Calculated properties

With G0W0@ωB97X-D3(BJ)//ωB97X-D3(BJ), we obtain for gaseous GaMe(OEt) (name: ethoxo(methyl)gallium) (remark: not checked against measurements) a binding energy of occupied level 1 (counted from the highest, with levels of like energy grouped) of 7.7 eV, a binding energy of occupied level 2 (counted from the highest, with levels of like energy grouped) of 10.1 eV, a binding energy of occupied level 3 (counted from the highest, with levels of like energy grouped) of 10.7 eV, a binding energy of occupied level 4 (counted from the highest, with levels of like energy grouped) of 11.5 eV, a binding energy of occupied level 5 (counted from the highest, with levels of like energy grouped) of 12.2 eV and a binding energy of occupied level 6 (counted from the highest, with levels of like energy grouped) of 13.1 eV.
With CCSD(T) with measured sublimation enthalpies and rev-vdW-DF2's formation energy of the solid, we obtain for the reaction 19/3 AlI3(g) + 5 NiCl2(g) → Ni5Al3(s) + 10/3 AlCl3(g) + 19/2 I2(g) a reaction enthalpy at 298 K of -1.01 eV.
With r²SCAN+rVV10 on rev-vdW-DF2 geometries, we obtain for an ordered monolayer of the amine C8H19N (R-NH2 → RNH2*, R = octyl) on pristine (1-102) face of the α polymorph of Al2O3 (remark: this kind of calculation missed its lab check) a packing density with the lowest energy per molecule (out of 2.74 and 4.11) of 4.11 molecules/nm².
With rev-vdW-DF2, we obtain for the band of the bend of OH bonded to Hf and Si (one mode per cell) at the reacting site after the step B-O-H* + HfCl4 → B-O-HfCl3* + HCl (earlier: BCl3 binds at O-H and loses Cl as HCl, then H2O replaces the grafted group's Cl with OH, releasing HCl (twice)) on α-cristobalite SiO2(101) with a single-silanol density of 4.9 nm⁻² (cell covering 1.6 square nanometres) (remark: not checked against measurements; the product may have lower forms) an infrared intensity (per cell, field normal to the surface) of 230 km/mol.
Calculations on the etch step (*Si)2(*SiI)SiI + H2O(g) → (*Si)2(*SiI)Si(OH) + HI(g) (H2O replacing I) on silicon (100) surface in the 2×1 reconstruction with one iodine atom at each end of every dimer (computational cell spanning 1.18 nm² in the surface plane) with r²SCAN+rVV10 (remark: includes the strain of a crowded layer; its k-points omit Γ, so the gap may be too wide) yield a lowest unoccupied level of the slab (after the step, with any gaseous product gone, relative to vacuum) of -4.12 eV.
With r²SCAN-D4//ωB97X-D3(BJ), we obtain for the gas-phase ion-pair formation e⁻ + ScEt2(NH2) → ScEt(NH2)⁺ (rearranged) + C2H5⁻ + e⁻ (remark: not checked against measurements) a thermochemical threshold energy at 0 K of 8.53 eV.
Calculations on a surface W atom (bonded to 10 W, and to Cl and Ti of the adsorbate; 0.1 Å above the adsorbate-free surface's top heavy atom; one of 2 alike) beside the adsorbed product of the step TiCl3* → TiCl2* + Cl* (earlier: TiCl4 dissociates at its bond to Cl) on adsorbate-free W (110) facet (adsorbed at a surface density of 0.88 × 10¹⁴ per cm²) with r²SCAN ΔSCF on r²SCAN+rVV10 geometries (remark: its lab check passed, but had no case like this; the product may have lower forms) yield a core-level W 4f7/2 binding energy (from the Fermi level, calibrated to one measured line) of 31.34 eV, a core-level W 4f7/2 binding-energy shift (relative to the substrate's own line) of -0.05 eV, an initial-state part of the W 4f7/2 shift (relative to the substrate's own line) of 0.09 eV and a final-state (screening) part of the W 4f7/2 shift (relative to the substrate's own line) of -0.14 eV.
With hybrid DFT (HSE06), we obtain for interstitial Ru in 4H-SiC (net spin moment: 0 μB for charge +2, 1 μB for charge +1) (remark: the carrier changes its orbital on the way; such barriers missed their lab check, and real ones can be far lower) a Marcus capture barrier (electron capture at charge +2) of 0.35 eV, a classical capture barrier from the configuration-coordinate curves (hole capture at charge +1) of 1.21 eV and a Marcus capture barrier (hole capture at charge +1) of 2.18 eV.
Calculations on Ag on Dy's site in Dy2O3 in Ia-3 (on the 8a site with 6 O neighbours at a mean 2.28 Å) with hybrid DFT (HSE06) (remark: less sure for a partly filled d or f shell; the host's gap may be too narrow) yield a transition level above valence band (-1/-2) of 2.50 eV and a transition level below conduction band (-1/-2) of 2.96 eV.
Calculations on Ca on Ga's site next to a vacancy of O in β-Ga2O3 in C2/m (on the O site with 3 Ga neighbours at a mean 1.91 Å and the Ga site with 6 O neighbours at a mean 2.00 Å, net spin 1 μB at charge +2 and 0 μB at charge +1, in a metastable form at charge +2) with HISS yield a mass-weighted displacement ΔQ between the charge states (+2/+1) of 3.43 amu^½ Å and a largest displacement of an atom between the charge states (+2/+1) of 0.25 Å.
With DFT (LDA), we obtain for sphalerite-structure AlN:Fe (4.17 at.% of cations) (fully relaxed, single Al46Fe2N48 SQS) (remark: not checked against measurements) an energy relative to the wurtzite phase of 39.6 meV per formula unit.
Calculations on a Ga atom (bonded to 4 O at 1.81 to 1.86 Å) in amorphous Ga-Zn oxide (Ga:Zn = 5:1) (defect-free, quenched sample 7) with HSE06 on r²SCAN geometries (remark: such values missed their lab check; a learned potential made the glass) yield a quadrupole coupling C_Q of ⁷¹Ga of 9.3 MHz.
Calculations on the reaction Ni(PF3)4* → Ni(PF3)3* + PF3* on Ni/Si-terminated NiSi(111) precovered with 13.0 Si per nm² (1.54 nm² cell) with harmonic transition-state theory on rev-vdW-DF2 (remark: this method missed its lab check on clean surfaces' barriers; the surface itself rearranges; the search may have missed a lower arrangement of the layer) yield a log10 of the reaction probability per collision from the gas (300 °C) of -6.2.
With DFT (r2SCAN), we obtain for sphalerite-structure GaN:(Be,Ti) with 8.33 at.% Be and 8.33 at.% Ti relative to all cations (fully relaxed, single Ga40Be4Ti4N48 SQS) (remark: the same calculation in HSE06 missed its lab check) a computed band gap (counting any defect levels) of 2.50 eV.
Calculations on an O atom (bonded to 2 In and 1 Zn; 1.98 Å from the defect) at interstitial H (charge +1; as a hydroxyl; nearest metals Zn at 2.4 Å, Zn at 2.5 Å, Zn at 2.5 Å, In at 2.6 Å and In at 3.0 Å) in amorphous InGaZnO_x (In/Ga/Zn molar ratio 2/1/2) with DFT (r2SCAN) (remark: such values missed their lab check; a learned potential made the glass; includes a lasting rearrangement of the glass) yield a quadrupole coupling C_Q of ¹⁷O of 4.98 MHz and a field-gradient asymmetry η of 0.75.
With r²SCAN+rVV10, we obtain for the reaction 1/2 O2(g) → O(surface) on initially bare ZrN(100), after adsorbing 28.6 O per nm² (0.84 nm² cell) (remark: not checked against measurements; a rebuilt layer, which a real surface needn't reach; its electronic state is in doubt; the slab may be too thin) a mean reaction energy (from zero up to this coverage) of -3.38 eV and a mean reaction energy (from 19.1 per nm² up to this coverage) of -2.73 eV.
Calculations on Hg on In's site in bixbyite In2O3 in Ia-3 (on the In site with 6 O neighbours at a mean 2.19 Å, net spin 0 μB at charge +1 and 1 μB at charge 0) with HISS (remark: a lower electronic state was found; the host also self-traps holes; such values missed their lab check) yield a vertical emission energy if radiative (hole capture at charge 0) of 0.22 eV and a vertical photoionization energy (hole release from charge +1) of 2.45 eV.
With DFT (r2SCAN), we obtain for an O atom (bonded to 3 In and 1 Ga; 3.21 Å from the defect) at an O vacancy holding one H (charge +1; as H on metal; the missing O was bonded to 1 In, 1 Ga and 1 Zn; nearest metals Ga at 1.8 Å, Zn at 2.0 Å, In at 2.2 Å, In at 3.3 Å and In at 3.7 Å) in amorphous InGaZnO_x (In/Ga/Zn molar ratio 10/1/1) (remark: such values missed their lab check; a learned potential made the glass; the structure isn't a minimum in HSE06) a quadrupole coupling C_Q of ¹⁷O of 2.98 MHz and a field-gradient asymmetry η of 0.62.
With HISS, we obtain for In interstitial near the amorphous Al2O3/amorphous InGaZn4O7 interface (4.6 Å into the amorphous Al2O3 from interface 1, bonded to 5 O at charge +3, bonded to 1 Al + 3 O at charge +1, Fermi level at the VBM of amorphous InGaZn4O7, against tetragonal In) (remark: one site in one model; not converged with the cell's size; a hybrid's energy for a metal is a doubtful reference; not checked against measurements) a formation energy (charge +2) of -3.96 eV.
With HSE06 + one-dimensional multiphonon theory, we obtain for B incorporated on the Ga sublattice next to the As vacancy in zincblende GaAs in F-43m (N↑ − N↓ equivalent to 0 μB at q = +1 and 1 μB at q = 0, higher-lying local minimum at q = 0) (remark: from an extrapolated curve; other routes probably dominate; such values missed their lab check badly, and real capture can be far faster) a direct multiphonon capture cross-section at 300 K (hole capture at charge 0) of 1.5e-22 cm², a direct multiphonon capture cross-section at 450 K (hole capture at charge 0) of 8.7e-21 cm², a direct multiphonon capture coefficient at 300 K (hole capture at charge 0) of 2.3e-15 cm³/s and an activation energy of the capture cross-section near 300 K (hole capture at charge 0) of 0.26 eV.
Calculations on the V_Si–F complex in NiSi2 in Fm-3m (F coordinated by 1 Si and 1 Ni, vacancy formation energy included, F referenced to F2 gas and removed Si to elemental Si) with r²SCAN+rVV10 on rescaled r²SCAN geometries (remark: not checked against measurements) yield a solution energy (without zero-point energy) of -1.24 eV and a solution energy (with zero-point energy from r2SCAN) of -1.21 eV.
Calculations on a free-standing (111) slab of polar orthorhombic (Pca21) HfO2 with 6 cation layers (polar axis c, 1 OH⁻ on the positive face and 1 H⁺ on the negative face, with 2 Y for Hf and 1 O vacancy per 45 Å² cell, dopants in the middle layers) with one-shot HSE06 on r²SCAN+rVV10 orbitals and geometries (remark: not checked against measurements; sensitive to the arrangement of H; the k-mesh can miss a band edge) yield an ionisation energy (polarization's positive face) of 7.29 eV, an ionisation energy (polarization's negative face) of 6.72 eV, an electron affinity (polarization's positive face) of 1.66 eV, an electron affinity (polarization's negative face) of 1.09 eV and a computed band gap (counting any surface states) of 5.63 eV.
Calculations on the band of the O-H stretch of OH bonded to Hf and Ru (one mode per cell) at the reacting site after the step O-H* + Ru(EtCp)(dmpd) → O-Ru(EtCp)* + Hdmpd (dmpd = 2,4-dimethylpentadienyl) on hydroxyl-terminated monoclinic HfO2(-111) with 2.3 terminal and 2.3 bridged OH per nm² (cell covering 1.3 square nanometres) with rev-vdW-DF2 (remark: such values missed their lab check in r2SCAN+rVV10; the product may have lower forms) yield a harmonic wavenumber of 3695 cm-1.
With LAK ΔSCF on r²SCAN geometries, we obtain for an In atom (with a share of the trapped electrons; neighbours O at 2.16, 2.25, 2.27 and 2.28 Å; nearest metal Zn at 2.72 Å; 1.8 Å from the defect) at an O vacancy (charge 0; the missing O was bonded to 2 In and 2 Zn; nearest metals Zn at 1.4 Å, In at 1.8 Å, Zn at 2.3 Å, In at 3.1 Å and Zn at 3.2 Å) in amorphous InGaZnO_x (In/Ga/Zn molar ratio 1/3/2) (remark: not checked against measurements; a learned potential made the glass) a core-level In 3d binding-energy shift (relative to its element's mean in the defect-free film) of -0.24 eV.
With LAK on r²SCAN geometries, we obtain for a Zn atom (neighbours O at 1.94, 2.03 and 2.05 Å; H at 1.64 Å; nearest metal Ga at 3.15 Å; 1.64 Å from the defect) at interstitial H (charge -1; as H on metal; nearest metals Zn at 1.6 Å, Ga at 1.9 Å, Ga at 3.0 Å, Ga at 3.1 Å and Ga at 3.2 Å) in amorphous InGaZnO_x (In/Ga/Zn molar ratio 1/2/1) (remark: such values missed their lab check; a learned potential made the glass; usually not the lowest form at this charge) a quadrupole coupling C_Q of ⁶⁷Zn of 11.3 MHz and a field-gradient asymmetry η of 0.39.
With DFT (r2SCAN), we obtain for an O atom (bonded to 1 In and 2 Zn; 2.98 Å from the defect) at interstitial H (charge -1; as H on metal; nearest metals Zn at 1.8 Å, In at 1.9 Å, In at 2.3 Å, Zn at 2.8 Å and Zn at 3.2 Å) in amorphous indium-zinc oxide (1:2 In:Zn) (remark: such values missed their lab check; a learned potential made the glass; usually not the lowest form at this charge; includes a lasting rearrangement of the glass) a quadrupole coupling C_Q of ¹⁷O of 4.12 MHz and a field-gradient asymmetry η of 0.34.
With r²SCAN with half a core hole, we obtain for an O atom (of a hydroxyl; neighbours Zn at 2.01 Å (which has 4 O), In at 2.28 Å (6 O), In at 2.30 Å (5 O); H at 0.987 Å; 0.99 Å from the defect) at interstitial H (charge +1; as a hydroxyl; nearest metals Zn at 2.4 Å, In at 2.6 Å, In at 2.7 Å, Zn at 2.9 Å and Zn at 3.0 Å) in InGaZnO4 (amorphous, quench rate = 3 K/ps) (broadened by 1 eV, energy scale aligned to the experimental peak of ZnO) (remark: not checked against measurements; a learned potential made the glass) a peak cross-section of the O K-edge absorption (1st of 3 peaks) of 0.83 Mb, a peak cross-section of the O K-edge absorption (2nd of 3 peaks) of 1.51 Mb and a peak cross-section of the O K-edge absorption (3rd of 3 peaks) of 0.48 Mb.
With r²SCAN+rVV10, we obtain for a free-standing (011) slab of polar orthorhombic (Pca21) Hf0.5Zr0.5O2 with 16 cation layers (bare faces, alternately stacked Hf and Zr planes, polar direction parallel to c) (remark: not checked against measurements; it may have no barrier to the lower form; only metastable) a mean bond length of O bound to 2 cations (at the polarization's positive face) of 2.01 Å, a mean Bader charge of O bound to 2 cations (at the polarization's positive face) of -1.29 e, a mean bond length of O bound to 3 cations (at the polarization's positive face) of 2.14 Å and a mean Bader charge of O bound to 3 cations (at the polarization's positive face) of -1.32 e.
With RPBE, we obtain for a single Mn adatom at an A step (with a square microfacet) of Al(111) (remark: the same calculation in r2SCAN+rVV10 missed its lab check on barriers; the adatom is metastable, as it's lower once it enters or rearranges the surface) a hopping barrier on the upper terrace of 0.040 eV, a hopping barrier along the step's foot of 0.420 eV, a barrier for descending the step by a hop, from its upper edge of 0.446 eV, a Ehrlich-Schwoebel barrier by a hop (descent saddle less terrace saddle) of 0.275 eV, a barrier for descending the step by exchange, from its upper edge of 0.001 eV and a Ehrlich-Schwoebel barrier by exchange (descent saddle less terrace saddle) of -0.171 eV.
With hybrid DFT (HSE06), we obtain for V_O–N complex near the a-SiO2/a-InGaZnO4 interface (d_int = 6.4 Å (in a-InGaZnO4, from interface #1)) (remark: one site in one model; shallow levels aren't counted; the defect moves or rebonds away from this site; includes a wider rearrangement of the stack; a more oxidized form may be more stable) a stable charge with the Fermi level at the VBM of amorphous InGaZnO4 of 5 e.
Calculations on the F-precovered (12.1 atoms/nm²) Si termination of tetragonal WSi2(112) with one H adatom added (1.24 nm² of surface per periodic cell) with RPBE//rev-vdW-DF2 (remark: the same calculation in rev-vdW-DF2 missed its lab check on clean surfaces; the surface itself rearranges; the layer has a lower arrangement that the search missed; the search may have missed a lower arrangement of the layer; may include a further rebuilding of the surface) yield a formation energy (against H2(g)) of -0.27 eV and a change in adsorption energy from the clean surface (positive if weaker) of 0.26 eV.
Calculations on the reaction hfac* → CF2C(O)CHC(CF3)O* + F* on Al/Cu-terminated η2-CuAl(001) (axes b < c < a) (hfac: hexafluoroacetylacetonate) with rev-vdW-DF2 (remark: this method missed its lab check) yield an activation barrier from the adsorbed reactant of 0.01 eV.